Calculated properties

## orthorhombic MnFe2Pt5 [Cmmm]
r²SCAN results
states at Fermi level with spin-orbit coupling: 0.53 per eV per atom
cohesive energy with spin-orbit coupling: 5.17 eV/atom

## cubic Fe2PtAl [F-43m]
r²SCAN results
states at Fermi level with spin-orbit coupling: 0.48 per eV per atom
cohesive energy with spin-orbit coupling: 4.96 eV/atom

## tetragonal Sr2Au4AlGe3 [P-4m2]
r²SCAN results
states at Fermi level with spin-orbit coupling: 0.36 per eV per atom

## Mg3VIr4 [P4/mmm]
r²SCAN results
states at Fermi level with spin-orbit coupling: 0.57 per eV per atom
cohesive energy with spin-orbit coupling: 4.83 eV/atom

## orthorhombic AgAu [Pmma]
r²SCAN results
states at Fermi level with spin-orbit coupling: 0.26 per eV per atom

## orthorhombic LaRh3Sb [Cmcm]
r²SCAN results
states at Fermi level with spin-orbit coupling: 0.61 per eV per atom

## tetragonal MgGa2Te4 [I422]
r²SCAN+rVV10 results
states at Fermi level with spin-orbit coupling: 0.017 per eV per atom

## tetragonal La2PtCu3Sn4 [P-4m2]
r²SCAN results
states at Fermi level with spin-orbit coupling: 0.41 per eV per atom

## monoclinic Ba4Pt2In3 [C2/m]
r²SCAN results
states at Fermi level with spin-orbit coupling: 0.51 per eV per atom

## monoclinic ordered La3IrSe1.5S0.5 [C2/m]
r²SCAN+rVV10 results
states at Fermi level with spin-orbit coupling: 0.51 per eV per atom

## BaMgPt2Zn [I-4m2]
r²SCAN results
states at Fermi level with spin-orbit coupling: 0.34 per eV per atom

## tetragonal AuBe12 [I4/mmm]
r²SCAN results
states at Fermi level with spin-orbit coupling: 0.23 per eV per atom

## tetragonal HfTi2Rh [P4/mmm]
r²SCAN results
states at Fermi level with spin-orbit coupling: 1.05 per eV per atom
cohesive energy with spin-orbit coupling: 5.57 eV/atom

## YAuSb [P3m1]
r²SCAN+rVV10 results
states at Fermi level with spin-orbit coupling: 0.45 per eV per atom

## orthorhombic Ba6PdAu2 [Pnnm]
r²SCAN results
states at Fermi level with spin-orbit coupling: 0.63 per eV per atom

## Hf6NiP2 [P-62m]
r²SCAN results
states at Fermi level with spin-orbit coupling: 0.64 per eV per atom
cohesive energy with spin-orbit coupling: 6.10 eV/atom